Computed values

vdW-DF3-opt2 run on MgZnSeTe (R3m), As substituting for Se, 1 in 7 (remark: doubtful: it includes the strain energy of another functional's geometry) finished: substitution energy = 2.44 eV